Q: What does HSE06 give for Cs2K2CdAsP (space group R3m)?
A: The computed electronic band gap is 1.23 eV.

Q: What does r2SCAN give for Pb4Se5S (space group C2/m) (remark: doubtful: it relaxed to a cell whose proportions differ from the given one's by over 8%)?
A: The enthalpy of formation is -0.40 eV/atom.